Computed values

PtPdY3La2 (space group P-1, #2), (001) in-plane biaxial strain of -0.75% by PBEsol -> density of states within about 0.4 eV of the Fermi energy 1.132 states/eV per atom, E_strain 0.852 meV atom⁻¹, mean in-plane normal stress in the tension-positive convention -0.686 GPa
IrFe5 (space group Amm2, #38), shear strain of +0.75% between the [100] and [001] directions by SevenNet-0 (machine-learned potential) (remark: doubtful: it relaxed to a cell whose proportions differ from the given one's by over 8%) -> E_strain 0.076 meV atom⁻¹, shear stress τ 0.267 GPa